Computed values

adsorbate-free Ta(110), Cl atom (bonded to 3 Ta of the surface) of the adsorbed product of the step WCl5 → WCl4* + Cl*, coverage 0.81 × 10¹⁴ cm⁻² by r²SCAN+rVV10 (remark: the product may have lower forms) → min. Cl-Ta bond length (to surface) 2.54 angstrom, longest Cl–Ta bond length to the surface 2.61 angstrom, vertical distance above the highest heavy atom of the adsorbate-free surface 1.9 angstrom